Simulation summary

Compound	Case	Functional	Remark	Result
amorphous Si$_3$N$_4$ film surface with NH$_2$ and NH site densities of 4.3 and 4.3 nm⁻², respectively	reaction ZrCl4 → ZrCl3* + Cl*, 1.16 nm² supercell	HSE06-D3(BJ)//r2SCAN+rVV10	r2SCAN+rVV10 missed its lab check on barriers; its edge-sharing tetrahedra may be unusually reactive; one patch of a glass that a learned potential made; the slab has a lower form	activation barrier (from the adsorbed state) 1.33 eV; transition-state energy (relative to the separated reactants) -1.02 eV
hydroxylated m-ZrO$_2$($\bar{1}$11) with 4.5 bridging OH/nm²	reaction O-H* + HfCpCl3 → O-HfCl3* + CpH (HfCpCl3 = trichloro(cyclopentadienyl)hafnium), 1.33 nm² supercell	rev-vdW-DF2//r2SCAN+rVV10	r2SCAN+rVV10 missed its lab check on barriers; a higher saddle may lie on the way; includes a rearrangement of the surface	activation barrier (from the adsorbed state) 0.99 eV
(2×1) Si(100) with one fluorine atom chemisorbed on each atom of the surface dimers	etch step (*Si)2(*SiF)SiF + CF2(g) → (*Si)2SiF-CF2-*SiF (CF2 inserting into the Si-Si dimer bond), 1.18 nm² surface cell	HSE06-D3(BJ)//r2SCAN+rVV10 with a ωB97M-V cluster correction	r2SCAN+rVV10 missed its lab check on barriers; a barrierless path may exist	activation barrier (from the adsorbed state) 0.34 eV; transition-state energy (relative to the separated reactants) 0.05 eV; reverse barrier 2.51 eV; overall barrier (largest rise from any state to a later one) 0.34 eV
α-cristobalite SiO$_2$(101) with 4.9 Q3 silanols (single Si-OH) per nm²	reaction O-H* + Hf(OMe)4 → O-Hf(OMe)3* + MeOH (first ligand exchange), 1.63 nm² surface cell	RPBE//r2SCAN+rVV10	r2SCAN+rVV10 missed its lab check on barriers	activation barrier (from the adsorbed state) 0.02 eV; transition-state energy (relative to the separated reactants) 0.14 eV; reverse barrier (from the adsorbed products) 0.56 eV; overall barrier (largest rise from any state to a later one, desorption included) 0.23 eV